Computed values

La₂Rh₂Pd₄B (P4/mmm, No. 123)
functional: r2SCAN meta-GGA
remark: metallic, and in good metals electrons carry most of the heat
bulk-to-shear modulus ratio: 2.70
speed of sound (longitudinal): 4.57 km s⁻¹
transverse sound velocity: 2.28 km s⁻¹
Debye-averaged speed of sound: 2.55 km s⁻¹
Debye temperature θ_D: 296 K
theoretical minimum κ_L: 0.77 W m⁻¹ K⁻¹

KZnGaBr4 (P21/m)
functional: r²SCAN+rVV10
effective hole mass m_h parallel to [101]: 1.5 mₑ
hole effective mass along a direction 13° from [10−1]: 1.7 mₑ
effective mass of holes in the b direction: 1.8 mₑ

ZrNb₂Ge (Cmcm, No. 63)
functional: r2SCAN meta-GGA
ρ × λ (worst axis): 34.6 ×10⁻¹⁶ Ω m²

Y₂ScIn₂ (Immm, No. 71)
functional: r2SCAN meta-GGA
electric field gradient V_zz at In: 8.42 ×10²¹ V/m²
asymmetry parameter η of the In EFG tensor: 0.99
magnitude of C_Q(In): 157 MHz
highest zero-field quadrupole resonance frequency of the In nuclei: 24.0 MHz

Y₂NiPt₄Al₃ (P-4m2, No. 115)
functional: r2SCAN meta-GGA
unscreened free-carrier plasma energy ħω_p: 3.92 eV
lowest principal unscreened plasma frequency: 2.97 eV
energy of the lowest-lying plasmon: 15.82 eV
plasmonic figure of merit −ε′/ε″ at 633 nm: 0.42
solar absorptance of an opaque sample: 38 %
light transmittance τ_v of a 10 nm layer: 29 %

HfNiAl₂ (Cmcm, No. 63)
functional: r2SCAN meta-GGA
B_0: 145 GPa

Ag₄CdSi₂S₇ (Cc, No. 9)
functional: r²SCAN with spin–orbit coupling
valence-band spin splitting: 4 meV
CB spin splitting: 0.00 meV

LaMo2O6 (P21)
functional: r²SCAN+U
energy separation to the next valence band of the same spin: 0.03 eV

Na₂CuAlF₇ (Imma, No. 74)
functional: HSE06 hybrid DFT
theoretical band gap E_g: 4.40 eV

RbDyZnTe₃ (Cmcm, No. 63)
functional: r²SCAN+rVV10
modulus of rigidity: 13.6 GPa
elastic modulus: 34.3 GPa
negative ratio of transverse to axial strain: 0.26
crystal density: 5.73 g cm⁻³
K: 22.0 GPa
elastic anisotropy (universal index): 3.0

K2EuBr4 (Pbam)
functional: r²SCAN+rVV10
total magnetic moment per atom: 1.00 Bohr magnetons per atom

Sr₂NiAuIn₄ (Amm2, No. 38)
functional: r2SCAN meta-GGA
density of states at the Fermi level: 0.43 per eV per atom